Crystal	Space group	Functional	Result
Sc3AsSe2	Immm	r2SCAN+rVV10	elongation of the equilibrium shape 1.01; flatness of the equilibrium shape 1.016; mean surface energy of the equilibrium shape 0.78 J/m²; formation energy of a 5 nm particle -1.666 eV per atom; sphericity of the equilibrium shape 0.82
AsLaTe	Pnma	r2SCAN+rVV10	elongation of the equilibrium shape 1.09; flatness of the equilibrium shape 1.071; share of the equilibrium shape on its main form of face 24 %; mean surface energy of the equilibrium shape 0.85 J/m²; formation energy of a 5 nm particle -1.334 eV per atom; sphericity of the equilibrium shape 0.96
Gd10S19	P42/n	r2SCAN	elongation of the equilibrium shape 1; flatness of the equilibrium shape 1.14; share of the equilibrium shape on its main form of face 25 %; mean surface energy of the equilibrium shape 0.72 J/m²; formation energy of a 5 nm particle -1.931 eV per atom
thortveitite-type In2O7Si2	-	r2SCAN	elongation of the equilibrium shape 1.12; flatness of the equilibrium shape 1.28; share of the equilibrium shape on its main form of face 51 %; mean surface energy of the equilibrium shape 1.187 J/m²; formation energy of a 5 nm particle -2.393 eV per atom; sphericity of the equilibrium shape 0.90
Hf3MgN4	Pm-3m	r2SCAN	elongation of the equilibrium shape 1; flatness of the equilibrium shape 1; share of the equilibrium shape on its main form of face 100 %; mean surface energy of the equilibrium shape 1.608 J/m²; formation energy of a 5 nm particle -1.657 eV per atom; sphericity of the equilibrium shape 0.81
Ag3Bi2Rb3	R-3m	r2SCAN+rVV10	elongation of the equilibrium shape 1; flatness of the equilibrium shape 1.71; share of the equilibrium shape on its main form of face 34 %; mean surface energy of the equilibrium shape 0.44 J/m²; formation energy of a 5 nm particle -0.181 eV per atom; sphericity of the equilibrium shape 0.90
Cd3Cs2Te4	Ibam	r2SCAN+rVV10	elongation of the equilibrium shape 1.23; flatness of the equilibrium shape 1.15; mean surface energy of the equilibrium shape 0.32 J/m²; formation energy of a 5 nm particle -0.772 eV per atom; sphericity of the equilibrium shape 0.92
Sc5Bi4Te	I4/m	r2SCAN+rVV10	elongation of the equilibrium shape 1; flatness of the equilibrium shape 1.003; mean surface energy of the equilibrium shape 0.62 J/m²; formation energy of a 5 nm particle -0.809 eV per atom; sphericity of the equilibrium shape 0.81
NTi2Zn	Cmcm	r2SCAN	elongation of the equilibrium shape 1.01; flatness of the equilibrium shape 1.17; share of the equilibrium shape on its main form of face 38.2 %; mean surface energy of the equilibrium shape 1.89 J/m²; formation energy of a 5 nm particle -0.979 eV per atom; sphericity of the equilibrium shape 0.90
GaGeO2	R-3m	r2SCAN	elongation of the equilibrium shape 1; flatness of the equilibrium shape 1.4; share of the equilibrium shape on its main form of face 47 %; mean surface energy of the equilibrium shape 0.661 J/m²; formation energy of a 5 nm particle -1.396 eV per atom; sphericity of the equilibrium shape 0.88
Co7Mn	Fm-3m	r2SCAN	elongation of the equilibrium shape 1; flatness of the equilibrium shape 1; mean surface energy of the equilibrium shape 2.486 J/m²; formation energy of a 5 nm particle 0.215 eV per atom; sphericity of the equilibrium shape 0.97
Bi6In2Sr5	Pbam	r2SCAN+rVV10	elongation of the equilibrium shape 1.1; flatness of the equilibrium shape 1.299; share of the equilibrium shape on its main form of face 35 %; mean surface energy of the equilibrium shape 0.60 J/m²; formation energy of a 5 nm particle -0.687 eV per atom; sphericity of the equilibrium shape 0.93
N5Ti4	I4/m	r2SCAN	elongation of the equilibrium shape 1.02; flatness of the equilibrium shape 1; share of the equilibrium shape on its main form of face 52 %; mean surface energy of the equilibrium shape 1.333 J/m²; formation energy of a 5 nm particle -1.606 eV per atom; sphericity of the equilibrium shape 0.85
Ag2CdSe2SnTe2	Fmm2	r2SCAN+rVV10	elongation of the equilibrium shape 1.02; flatness of the equilibrium shape 1.266; share of the equilibrium shape on its main form of face 22 %; mean surface energy of the equilibrium shape 0.42 J/m²; formation energy of a 5 nm particle -0.190 eV per atom; sphericity of the equilibrium shape 0.95
Pd5Zn2P	Pbam	r2SCAN	elongation of the equilibrium shape 1; flatness of the equilibrium shape 1.119; share of the equilibrium shape on its main form of face 17 %; mean surface energy of the equilibrium shape 1.32 J/m²; formation energy of a 5 nm particle -0.382 eV per atom; sphericity of the equilibrium shape 0.96
Cs4Fe2O5	C2/c	r2SCAN+U	elongation of the equilibrium shape 1.56; flatness of the equilibrium shape 2.028; share of the equilibrium shape on its main form of face 62 %; mean surface energy of the equilibrium shape 0.29 J/m²; formation energy of a 5 nm particle -1.596 eV per atom; sphericity of the equilibrium shape 0.79